## α-cristobalite SiO2(101) surface with a single-silanol density of 4.9 nm⁻², reaction Ni(CO)4 → Ni(CO)3* + CO (neutral ligand's displacement), surface cell area 1.63 nm²
r²SCAN+rVV10 results
remark: not checked against measurements
Ea from the adsorbed state: 1.30 eV
transition state energy with respect to the isolated reactants: 0.80 eV
activation energy of the reverse reaction starting from the adsorbed products: 0.14 eV
overall kinetic barrier for reaction and desorption (largest cumulative climb between any state and a later one): 1.36 eV